DFT results

When Nb₄Hf₄CN₇ in #38 (P = 5 GPa) is calculated with DFT (PBEsol), the cell length a is 4.433 angstrom, the lattice parameter b is 8.848 angstrom, the unit cell dimension c is 8.862 angstrom, the crystal density is 11.42 g cm⁻³, the ⟨d_NN⟩ is 2.179 angstrom and the average distance from the Nb site to its 6 nearest neighbors is 2.220 angstrom.
When MoSeS in #164 is calculated with r2SCAN+D3(BJ), the cell length a is 3.233 angstrom, the unit cell dimension c is 25.34 angstrom, the crystal density is 5.993 g cm⁻³ and the ⟨d_NN⟩ is 2.464 angstrom.
We ran DFT (PBE) on Nb5C2N3 in R-3m and found that its cell length a is 3.138 angstrom, its unit cell dimension c is 38.82 angstrom, its crystal density is 7.982 g cm⁻³ and its ⟨d_NN⟩ is 2.206 angstrom.
When the sodium gold bismuth sulfide Na₄AuBiS₄ in #12 ([010] axis strained uniaxially by -1.2%) is calculated with DFT (PBEsol), the cell length a is 13.94 angstrom, the lattice parameter b is 3.822 angstrom, the unit cell dimension c is 11.19 angstrom, the crystal density is 4.355 g cm⁻³, the ⟨d_NN⟩ is 2.658 angstrom and the shortest Bi nearest-neighbour distance is 2.753 angstrom.
When Ag₉InSn₂ intermetallic in #187 (under biaxial strain of -2.4% in the (112̄0) plane) is calculated with DFT (PBE), the cell length a is 3.073 angstrom, the unit cell dimension c is 28.12 angstrom, the crystal density is 9.273 g cm⁻³, the ⟨d_NN⟩ is 2.912 angstrom, the shortest Ag nearest-neighbour distance is 2.872 angstrom and the longest Ag–neighbour distance in the first coordination sphere is 3.219 angstrom.
We ran DFT (PBEsol) on BaCaRuO4 in I4mm (-2% biaxial strain in the (001) plane) and found that its cell length a is 3.781 angstrom, its unit cell dimension c is 12.94 angstrom, its crystal density is 6.150 g cm⁻³, its ⟨d_NN⟩ is 2.113 angstrom, its shortest Ru nearest-neighbour distance is 1.893 angstrom and its longest Ru–neighbour distance in the first coordination sphere is 2.171 angstrom.
We ran DFT (PBE) on the hafnium titanium silicide Hf₄Ti₄Si₅ in #65 (under biaxial strain of +1.5% in the (001) plane) and found that its cell length a is 8.216 angstrom, its lattice parameter b is 8.905 angstrom, its unit cell dimension c is 6.654 angstrom, its crystal density is 7.135 g cm⁻³, its ⟨d_NN⟩ is 2.643 angstrom and its shortest Hf nearest-neighbour distance is 2.688 angstrom.
When cubic SrTiO3 in Pm-3m (+0.8% uniaxial strain along [111]) is calculated with DFT (PBEsol), the cell length a is 3.901 angstrom, the crystal density is 5.131 g cm⁻³, the ⟨d_NN⟩ is 2.110 angstrom, the shortest O nearest-neighbour distance is 1.951 angstrom, the longest O–neighbour distance in the first coordination sphere is 1.951 angstrom and the strain averaged over the two transverse directions is -0.191 %. Measurements on unstrained SrTiO3 (Pm-3m) find a density of 5.13 g/cm³ (specific gravity). Measurements on unstrained SrTiO3 (cubic perovskite, Pm-3m) find a = 3.9 Å (ceramic, 298 K, powder XRD).